formula; theory; remark; log10 of the solute's D in cm²/s
Tl-doped Cu (dilute limit, 200 °C); PBEsol barriers and modes in the five-frequency model; -; -20.95
Sn impurity in Cu at 200 °C and +0.8 GPa; PBEsol barriers and modes in the five-frequency model; positive pressure is hydrostatic tension; -20.60
Pb-doped Al (dilute limit, 145 °C); PBEsol barriers and modes in the five-frequency model; -; -13.87